crystal & space group & case & theory & remark & result \\
\hline
yttrium copper oxide (YCu2O4) & No. 88 & Lu_Y defect, 1 of 4 replaced & PBEsol & - & electronic density of states near the Fermi level (within about 0.4 eV) 0.393 states/eV per atom; spin polarisation near the Fermi level 25.88 %; total magnetization of the cell 3.452 μB; maximum local spin moment 0.248 μB \\
Ba2CaB2S6 & C2/m & - & HSE06 & - & formation energy -1.52 eV atom⁻¹ \\
BaMgZn2Ga2 intermetallic & No. 164 & Al_Zn defect, 1 of 18 replaced & LDA & doubtful: it includes the strain energy of another functional's geometry & substitutional energy 0.06 eV \\
Co2PtRh12 & I4/m & - & PET-OMat-S (machine-learned potential) & - & formation energy 0.02 eV atom⁻¹ \\
tantalum tungsten molybdenum silicide (TaW2Mo2Si10) & No. 139 & Sb_Si defect (next to 1 Mo, 5 Si and 4 W), with 10% antimony & LDA (VWN) & - & electronic density of states near the Fermi level (within about 0.4 eV) 0.261 states/eV per atom \\
tetragonal SrTiO3 & No. 140 & Cd_Ti defect, 1 of 8 replaced & r²SCAN & - & lattice parameter along the a axis 5.543 Å; unit-cell parameter c 7.972 Å; doped-site bond distance d_avg, averaged over the 6 nearest neighbours 2.130 Å; per-atom volume change ΔV/V0 2.769 % \\
Na3BS3 & No. 15 & V_B⁰ defect, supercell size: 28 atoms & r2SCAN+rVV10 & doubtful & total magnetization of the cell 0.500 μB; maximum local spin moment 0.199 μB \\
BH3S & No. 26 & - & HSE06+D3 & - & lattice parameter along the a axis 3.047 Å; b-axis lattice constant 7.629 Å \\
Y7LuC3N & R3m & - & PET-MAD-S 1.6 (machine-learned potential) & - & isotropic aggregate VS 2.362 km/s; elastic-constant Debye temperature TD 277.3 K \\
Ge3SiC & Cm & N substituting for C (next to 3 Ge and 1 Si), 1 in 6 & LDA & - & electronic density of states near the Fermi level (within about 0.4 eV) 0.108 states/eV per atom \\
Pb2SSe & No. 47 & Sb_Se defect (site 2 of 2), 1 of 6 replaced & HSE06 & - & calculated energy gap between occupied and unoccupied states 0.000 eV \\
SrRu2SiP & No. 107 & (100) surface plane, 6.2 Å slab & HSE06 & - & workfunction 3.85 eV \\
L12 TiAl3 & - & Ni_Ti defect, with 11.1% nickel & LDA & - & electronic density of states near the Fermi level (within about 0.4 eV) 0.490 states/eV per atom \\
barium palladium gallium antimonide (BaPd2GaSb) & No. 129 & (100) surface plane, 6.9 Å slab & v2-sregTM & - & workfunction 3.48 eV \\
Sc3Si2 & P4/mbm & Ni substituting for Si, 1 in 12 & PBEsol & - & substitutional energy 1.04 eV \\
IrCuIn4 intermetallic & No. 123 & - & r²SCAN & - & lattice parameter along the a axis 4.481 Å; unit-cell parameter c 6.316 Å \\